Simulation summary

r²SCAN gives an O atom (bonded to 1 Ga and 3 Zn; 3.01 Å from the defect) at an O vacancy holding two H (charge +2; as one H on metal and a hydroxyl; the missing O was bonded to 1 In, 1 Ga and 2 Zn; nearest metals Zn at 2.0 Å, Zn at 2.0 Å, In at 2.2 Å, Ga at 2.4 Å and Zn at 3.4 Å) in amorphous In-Ga-Zn-O (In:Ga:Zn = 1:1:2) (remark: not checked against measurements; a learned potential made the glass; without the cell's charged background, about 0.2 eV higher per unit of positive charge; with the core hole its sign may differ) an initial-state ΔBE(O 1s) vs. the O mean in the defect-free film of 0.60 eV and a defect-induced initial-state shift in the O 1s binding energy of the same atom of 0.20 eV.
r2SCAN ΔSCF on r2SCAN+rVV10 geometries gives a C atom (in C5H12CuSi; bonded to 3 H and Si; one of 3 alike) of the adsorbed product of the step O-H* + Cu(hfac)(vtms) → O-Cu(vtms)* + Hhfac (vtms = vinyltrimethylsilane) on hydroxylated monoclinic HfO2 (-111) facet with 2.3 terminal OH and 2.3 μ-OH groups per nm² (θ = 0.76 nm⁻²) (remark: not checked against measurements; the product may have lower forms) a core-level C 1s binding-energy shift (relative to C bonded to 3 H and Si in gaseous Cu(hfac)(vtms)) of -0.44 eV, an initial-state part of the C 1s shift (relative to C bonded to 3 H and Si in gaseous Cu(hfac)(vtms)) of 0.26 eV and a final-state (screening) part of the C 1s shift (relative to C bonded to 3 H and Si in gaseous Cu(hfac)(vtms)) of -0.70 eV.
r²SCAN predicts that the Ca-vacancy pair (Ca_Ga–Va_O) in beta-gallium oxide (space group C2/m, No. 12) (charge +1, on the Ga site with 4 O at 1.84 to 1.87 Å, the O site with 3 Ga at 1.84 to 1.94 Å and the Ga site with 6 O at 1.94 to 2.07 Å, atom: Ca with 5 O at 2.15 to 2.40 Å, part of the defect) has a ground-state q_Bader(Ca) of 1.58 e.
r2SCAN on r2SCAN+rVV10 geometries gives intact adsorbed BuSH on clean NiSi(010) (Pnma setting, b the shortest axis) (θ = 0.89 nm⁻²) (remark: the thin slab distorts; the surface is metastable, as it has a lower form; at best metastable, as a reacted form is lower) an electron work function (EWF) with adsorbate of 3.93 eV.
HSEsol predicts that the Zn-H pair (Zn_Sn–H_i) in rutile tin dioxide (ground-state configuration in each charge state) (remark: the supercell may bias an open shell's anisotropy; not checked against measurements) has a lowest principal elastic dipole moment at charge 0 (positive sign: defect expands the lattice) of -2.8 eV, a middle principal value of the elastic dipole tensor Pij at q = 0 (positive = expands the crystal) of 2.4 eV and a highest principal component of the elastic dipole tensor, P_max (charge state 0, positive for expansion of the host) of 12.0 eV.
optB88-vdW//rev-vdW-DF2 predicts that CH3CH2I(ad) → CH2CH2I(ad) + H(ad) on EtCp/Ir(111) (EtCp precoverage 1.9 × 10¹⁴ cm⁻²) (surface cell area 1.61 nm²) (remark: the same calculation in rev-vdW-DF2 missed its lab check on clean surfaces' barriers; further bonds break past the saddle) has an Ea from the adsorbed reactant of 0.38 eV and an Ea of the reverse step, with the products adsorbed apart as the reference of 0.28 eV.
PBEsol on HSE06 geometries gives the Hf-Mg pair (Hf_Si–Mg_Si) in α-quartz silica (space group P3221, No. 154) (charge -1, spin 1/2, about C1 symmetry, nucleus: Si with 4 O at 1.58 to 1.62 Å, 4.99 Å from the atom with the most spin) (remark: HSE06, which gave the structure, may spread the hole too far; the isotropic part lacks core polarization) an A_iso(²⁹Si) of -0.61 MHz and an anisotropic HF interaction constant b for ²⁹Si (defined by A∥ = a + 2b) of -0.26 MHz.
r²SCAN gives substitutional Rh on the Zr site (Rh_Zr) in zirconium nitride (space group Fm-3m, No. 225) (chemical-potential range limited by precipitation of the pure elements or by vacancies forming spontaneously, without other compounds as competing phases) (remark: not checked against measurements) a solution energy of Rh under Zr-rich conditions, relative to bulk Rh of 3.83 eV and a solution energy of Rh under N-rich conditions, relative to bulk Rh of 1.62 eV.